Calculated properties

HSEsol gives a free-standing 2D crystal of antimony(III) telluride (+3% in-plane biaxial strain) (remark: doubtful) a computed smallest direct gap of 1.217 eV.
optB88-vdW predicts that monoclinic SnGe3S2Se2 (Pm) (+2.4% (001) biaxial strain, out-of-plane dimension fixed) has an energy relative to the unstrained cell of 7.183 meV/atom and a mean in-plane stress, positive in tension of 1.804 GPa.
DFT (PBE) predicts that rhombohedral RuAg (R-3m) (constrained to the CoAg lattice) has a mean distance to the nearest neighbour of 2.713 Å and a mean distance from the Ru site to its 12 nearest neighbours of 2.743 Å.
MACE-MPA-0 (machine-learned potential) gives IrCo2 (P3m1) (+1% uniaxial strain along [1-100], other dimensions held) an energy relative to the unstrained cell of 1.865 meV/atom and a uniaxial stress, positive in tension of 4.732 GPa.
MACE-MPA-0 (machine-learned potential) gives HfGeTi2O8 (P422) a volume of 10.0 Å³ per atom.
DFT (PBE) predicts that trigonal TaVCN (P3m1) (biaxially strained by +1.5% in the (10-10) plane) has a volume of 10.4 Å³ per atom.
DFT (PBEsol) gives tetragonal GeBi2S2Te2 (I-4m2) (pressure: 4 GPa) a lattice constant a of 5.778 Å, a lattice constant c of 10.62 Å, a density of 7.587 g/cm³, a mean distance to the nearest neighbour of 2.739 Å, a shortest distance from Te to its first shell of neighbours of 2.930 Å and a longest distance from Te to its first shell of neighbours of 3.140 Å.
r2SCAN meta-GGA gives fcc copper a bulk modulus of 163 GPa. Experimentally, Cu (Fm-3m) has a bulk modulus of 140 GPa (cold-drawn).